Computed values

1. hafnon (hafnium silicate), (110) face, d_slab = 9.2 Å: PET-OMat-S (machine-learned potential) surface energy 1.22 J m⁻²
2. BiSbTe2 (P3m1): DFT (LDA) cell parameter a 4.338 Å, c 23.33 Å
3. GeSiO4 (P21), (001) surface, 21.1 Å film: revPBE+D3(BJ) (remark: doubtful: it includes the strain energy of another functional's geometry) surface energy 1.54 J m⁻²
4. hcp zinc, (0001) face, d_slab = 4.9 Å: DFT-PBEsol average DOS within approximately ±0.2 eV of the Fermi level 0.289 states/eV per atom
5. InGaSeTe, sheet: PBE0@PBE (remark: doubtful) IP 5.58 eV
6. ordered Cd0.5Mg0.5S (P3m1), Ga_{Cd}, sublattice concentration 1/9: HSEsol (remark: doubtful) total spin moment ms of the cell 1 μB
7. 1T-HfS2 (P-3m1), sheet, 2 layers: HSE06@PBE theoretical energy band gap 2.04 eV [measured: bulk HfS2 (P-3m1): band gap = 1.9 eV]
8. Cd6Se3Te2S (Cm): PET-OMAD-S (machine-learned potential) cell volume per atom 29.4 Å^3/atom